When a freestanding sheet of silicon monophosphide (R-3m) (2 layers) is calculated with vdW-DF2, the cleavage energy is 0.3 J/m².
We ran PET-MAD-S 1.6+D3(BJ) (machine-learned potential) on a freestanding sheet of HfSn2S3Se3 (R3) (3 layers) and found that its cleavage energy is 0.3 J/m².
We ran r²SCAN+D3(BJ) on a freestanding sheet of ordered MoSe1.8Te0.2 (Cm) (2 layers) and found that its cleavage energy is 0.4 J/m².
We ran r²SCAN+D3(BJ) on a freestanding sheet of NbSiSe (P4/nmm) (2 layers) and found that its cleavage energy is 0.6 J/m².
We ran r²SCAN+D3(BJ) on a sheet of NiPSe3 (R-3) (2 layers) (remark: not the ground state) and found that its cleavage energy is 0.3 J/m².
When a freestanding sheet of platinum disulphide (Pbca) (1 layer) is calculated with SCAN+rVV10, the cleavage energy is 0.3 J/m².
When a freestanding sheet of PoSbBr (P3m1) (1 layer) is calculated with rVV10, the cleavage energy is 0.5 J/m².
We ran rVV10 on a freestanding sheet of Ta2CrS6 (C2/m) (1 layer) and found that its cleavage energy is 0.4 J/m².